DFT results

* trigonal Al2 As3 Ga1(11-20) slab [P3m1], 6.0-Å-thick slab: DFT (r2SCAN) electron affinity 4.9 eV
* orthorhombic Ta2O5 (tantalum pentoxide) [Pmmn], (010)-oriented surface, 13.0-Å-thick slab: HSE06@PBE ionization energy 6.8 eV
* wurtzite gallium phosphide(11-20) slab [P63mc], 3.8-Å-thick slab: HSE06@PBE electron affinity 3.5 eV; vs observed: GaP (F-43m): electron affinity = 4 eV (300 K)
* trigonal ordered GaTe0.5Se0.5 [P3m1]: PBE+D3(BJ) lowest optical phonon at the zone centre (negative if imaginary) 20.96 cm⁻¹
* rhombohedral Cd4 S2 Se1 Te1 [R3m], neutral tellurium vacancy (VTe), 32-site supercell: DFT (PBEsol) mean outward shift of the defect site's first shell of neighbours -0.346 Å, largest shift of a host atom 0.653 Å
* hexagonal ordered Sr0.5Ca0.5O(11-20) slab [P-6m2], 3.4-Å-thick slab: PBE+D3(BJ) calculated band gap 0.6 eV
* rhombohedral Sb2Te3 (antimony telluride) [R-3m], atomically thin sheet, layer count 2: PBE+D3 hole mass (harmonic mean over directions) 0.130 m_e
* epsilon-FeSi [P213], (001) surface, 4.5 Å film: DFT (PBE) (remark: doubtful) surface energy 2.0 J/m²
* monoclinic Pb1 Sn1 Te2(010) slab [C2/m], 4.6-Å-thick slab: DFT (PBE) calculated band gap 0.9 eV
* zinc-blende GeC [F-43m], Ga substituting for C, 1 in 16: GFN1-xTB (tight binding) calculated widest gap near the Fermi level 1.324 eV, calculated gap between filled and empty levels 0.000 eV
* orthorhombic TiO2 (titanium dioxide) [Pnma], nitrogen at the oxygen position (NO) (2-fold site), 1 out of 16: DFT (PBE) largest spin moment on one atom 0.558 μB
* hexagonal As1 K1 Sn1(10-10) slab [P63mc], 7.1-Å-thick slab: DFT (PBEsol) electron affinity 2.8 eV
* rhombohedral Ag1 Al3(010) slab [R-3m], 7.2-Å-thick slab: DFT (r2SCAN) density of states within about 0.2 eV of the Fermi level 0.273 states/eV per atom
* monoclinic CaV2O6 (calcium metavanadate) [C2/m], (010)-oriented surface, 7.3-Å-thick slab: HSEsol calculated smallest direct gap 4.411 eV
* PdSi [Pmmn]: r²SCAN+rVV10 (remark: doubtful: it includes the strain energy of another functional's geometry) formation energy -0.5 eV per atom; vs observed: PdSi (Pnma): formation enthalpy = -54 kJ/mol
* trigonal Cd1 F1 N1 Zn1(11-20) slab [P3m1], 8.5-Å-thick slab: DFT (PBEsol) surface energy 0.7 J/m²
* Pd (palladium), (110)-oriented surface, 7.0-Å-thick slab: DFT (PBEsol) density of states within about 0.2 eV of the Fermi level 2.347 states/eV per atom
* orthorhombic C2 Hf2 N4 Ti1 Zr3 [Amm2]: revTPSS (remark: doubtful: the k-mesh, or the interpolation on it, may be too coarse) density of states within about 0.4 eV of the Fermi level 0.286 states/eV per atom
* tetragonal AgO (silver(II) oxide) [P42/mmc], (101)-oriented surface, 11.1-Å-thick slab: DFT (PBE) work function 5.4 eV
* monoclinic Hf1 Se4 Ta1 [P2/m], atomically thin sheet, layer count 2: DFT-LDA density of states within about 0.2 eV of the Fermi level 0.372 states/eV per atom
* orthorhombic Co2 Ni3 Si10 [Immm]: SCAN (remark: doubtful: it includes the strain energy of another functional's geometry) formation energy -0.4 eV per atom
* HfSiC2 [P3m1], neutral C-on-Si antisite (site 2 of 3), 36-atom cell, from the pure elements: SevenNet-l3i5 (machine-learned potential) formation energy 4.8 eV
* blue gold (AuIn2), (110)-oriented surface, 6.9-Å-thick slab: DFT (PBEsol) work function 4.2 eV
* monoclinic As1 B2 N1 [C2/m]: DFT (r2SCAN) density of states within about 0.2 eV of the Fermi level 0.116 states/eV per atom